formula  space group  method  shear modulus [GPa]  tensile modulus [GPa]
tungsten silicide W2Si  Fddd  DFT (r2SCAN)  162  413
Nd-Bi compound NdBi  Fm-3m  r²SCAN+rVV10  34  85
Ta-Mn compound TaMn2  P6_3/mmc  DFT (r2SCAN)  115  262
GdNa3I2Br4  P2_1/c  DFT (r2SCAN)  9  22
barium rhodium arsenide BaRh4As12  Im-3  r²SCAN+rVV10  72  181
strontium bismuth oxide Sr3Bi2O  Cmcm  r²SCAN+rVV10  23  59
nickel telluride NiTe  R-3m  r²SCAN+rVV10  22  57
NiCa2TeO6  P2_1/c  DFT (r2SCAN)  73  188
Y-Ru-Zn compound Y6RuZn5  Cmmm  DFT (r2SCAN)  38  97
terbium gallium telluride Tb3GaTe2  C2/m  r²SCAN+rVV10  37  92
zirconium niobium boride ZrNbB2  Amm2  DFT (r2SCAN)  173  410
indium chromium oxide In3CrO6  R-3  r²SCAN+U+rVV10  72  190
rhodium germanide RhGe  Pnma  DFT (LDA)  67  180
Mg-Pd-Au compound MgPd4Au4  I4/mmm  DFT (r2SCAN)  47  128
Rb3Hg2Cl2F5  I4/mmm  DFT (r2SCAN)  12  33
In2S3  R-3c  DFT (r2SCAN)  28  75